We ran PET-MAD-S 1.6 (machine-learned potential) on trigonal Pb5C3Ge2 (P3m1) and found that its volume is 23.9 Å³ per atom. We ran PBE+D3(BJ) on AsSbSe2Te (R3m) (remark: doubtful: the gap is so narrow that the bands may be inverted) and found that its hole mass (harmonic mean over directions) is 0.119 m_e. When InGa3As4 (Amm2) (+4.5% biaxial strain in the (001) plane, other dimensions held) is calculated with DFT-r2SCAN, the mean distance to the nearest neighbour is 2.548 Å, the shortest distance from As to its first shell of neighbours is 2.511 Å and the longest distance from As to its first shell of neighbours is 2.672 Å. When orthorhombic AuAlSe2 (Pmn21) (uniaxial strain ε = -1.2% along [100]) is calculated with PBE+D3(BJ), the energy relative to the unstrained cell is 0.776 meV/atom and the uniaxial stress, positive in tension is -0.891 GPa.